HgSnAsBi (R3m, #160) by WC -> DOS within ~0.2 eV of E_F 0.438 states/eV per atom
Ni4GeSi3 (Pm, #6) by optB88-vdW -> DOS within ~0.2 eV of E_F 0.307 states/eV per atom